Computed values

According to r2SCAN, BaPbWO6 [P312] (at 4 GPa) (remark: without LO-TO splitting) has a highest phonon wavenumber at q = 0 (without LO–TO splitting) of 782 1/cm.
According to r2SCAN+rVV10, RhCu7 [Fm-3m] has a density of states within about 0.2 eV of the Fermi energy of 0.435 states/eV per atom.
At the r2SCAN level, Cu2CdGeSSe3 [Cm] shows a shortest bond length from S to its first coordination sphere of 2.267 Å and a maximum first-shell bond length around sulfur of 2.571 Å.
At the AM05 level, ordered AlAs0.5Sb0.5 [P4/nmm] shows an enthalpy of formation of 0.04 eV atom⁻¹.
At the LDA level, MgSc2InN [P4/mmm] shows an atomic volume of 16.4 Å³ per atom.
According to r2SCAN+D3(BJ)-ATM, Sr3CaS3O [Amm2] has an enthalpy of formation of -2.56 eV atom⁻¹.
At the r2SCAN+D3(BJ) level, tetradymite-type Bi2Te2Se (uniaxial strain ∥ [1-100]: -3%) shows a mean transverse normal strain of 0.992 %.
At the PET-OMAD-S (machine-learned potential) level, MgTe [F-43m] shows a Voigt–Reuss–Hill shear modulus of 8.99 GPa, a VRH Young's modulus of 25.11 GPa, a stiffness matrix element C11 of 46.70 GPa, a stiffness matrix element C12 of 37.41 GPa, a stiffness matrix element C44 of 13.96 GPa and a Voigt-Reuss-Hill Poisson ratio ν_VRH of 0.397.
At the PBEsol level, Nb6GePt [Pm-3] shows a theoretical VBM–CBM gap of 0.00 eV.
At the HISS level, HfNi5 [Cmmm] ((100) in-plane biaxial strain of +3%, no out-of-plane cell relaxation) shows a density of states within about 0.2 eV of the Fermi energy of 0.351 states/eV per atom, an energy relative to the unstrained structure of 27.37 meV/atom and a mean biaxial stress (tension positive) of 11.47 GPa.
According to PET-OMAD-S (machine-learned potential), BaAg2Se2 [I4/mmm] (remark: without LO-TO splitting) has a highest phonon wavenumber at q = 0 (without LO–TO splitting) of 161 1/cm.
At the HSE06 level, WMo8 [I4/mmm] shows a theoretical VBM–CBM gap of 0.00 eV.
At the PBEsol level, NbPtNi4 [F-43m] (remark: without LO-TO splitting) shows a highest phonon wavenumber at q = 0 (without LO–TO splitting) of 429 1/cm.
According to PBEsol, LaY3Sc4Sb4 [I4mm] has a K_0 of 74 GPa.
According to HSE06, K2GeCl6 [I4/m] has a theoretical VBM–CBM gap of 3.39 eV.
According to PBEsol, BaSr2LaO4 [Cm] has a polycrystalline longitudinal elastic wave velocity v_l of 5.258 km/s, a speed of sound (shear waves, polycrystal) of 2.977 km/s and a Debye temperature from elastic wave velocities of 379.3 K.